{"compound": "V-Co-Ga compound VCo3Ga2", "space_group": "P4/mmm, No. 123", "method": "r²SCAN", "volume per atom [A^3/atom]": 11}